Computed values

Compound  System  Method  Remark  Result
CHC(C)NCCHN(ads) → CHC(C)N(ads) + CCHN(ads) on mixed-terminated (Co/Si) CoSi2(110)  -  optB88-vdW//rev-vdW-DF2  not checked against measurements  reaction energy for separately adsorbed reactants and products -1.17 eV
Ge(111), with one H on each top Ge atom  etch step (*Ge)SiCl3 + Cl(g) → *Ge• + SiCl4(g) (Cl• breaking the last Si-Ge back bond, from the Si side), 1.25 nm² cell  r²SCAN+rVV10  not checked against measurements; its electronic state is in doubt; without the halogen atom's spin-orbit coupling  energy of the separated products relative to the separated reactants -1.71 eV; final-state energy before desorption, relative to the separated reactants -1.97 eV